1. BaMg6Sn6 (Immm): DFT (r2SCAN) product of resistivity and electron mean free path along the least favourable axis 33.4 ×10⁻¹⁶ Ω m²
2. tetragonal BaCa2La (P4/mmm): DFT (r2SCAN) product of resistivity and electron mean free path along the least favourable axis 98.3 ×10⁻¹⁶ Ω m²